DFT results

compound; symmetry; system; observed; functional; result
Mn₃SeO₆; R3, #146; -; -; r2SCAN+rVV10; magnetic moment 0.70 μB/atom
MoZrCN; P3m1, #156; shear strain of +3.38% between the [112̄0] and [11̄00] directions; -; vdW-DF-cx; "density of states within about 0.2 eV of the Fermi level 0.701 states/eV per atom; mean Fermi velocity 3.188 10⁵ m/s; energy relative to the unstrained cell 6.163 meV/atom; shear stress 5.016 GPa"
cubic BaTiO3; Pm-3m; +0.75% biaxial strain in the (001) plane; unstrained BaTiO3 (cubic, Pm-3m): density = 6.02 g/cm³; DFT (PBEsol); "density 6.073 g/cm³; mean distance to the nearest neighbour 2.159 Å; shortest distance from Ti to its first shell of neighbours 1.981 Å; longest distance from Ti to its first shell of neighbours 2.006 Å; strain normal to the (001) plane -0.507 %"
ZrTiO₄ (zirconium titanate); Pmma, #51; under biaxial strain of -1.5% in the (001) plane; -; rigid-ion Morse (force field); "energy relative to the unstrained cell 7.236 meV/atom; mean in-plane stress, positive in tension -6.003 GPa"
YHF; F4̄3m, #216; under an applied pressure of 8 GPa; -; optB86b-vdW; "density of states within about 0.2 eV of the Fermi level 0.383 states/eV per atom; mean Fermi velocity 4.617 10⁵ m/s"
PF₅ (phosphorus(V) fluoride); I4/m, #87; -; -; PBE+D3(BJ); "shear modulus (Hill average) 9.07 GPa; Young's modulus (Hill average) 22.83 GPa; elastic constant C11 8.02 GPa; elastic constant C12 6.82 GPa; elastic constant C13 4.22 GPa"
zinc-blende ZnS; F4̄3m, #216; -; band gap = 3.6 eV (sphalerite); PBE0@PBE; calculated band gap 4.15 eV
GaBN₂; P3m1, #156; -; -; r2SCAN meta-GGA; volume 8.6 Å³/atom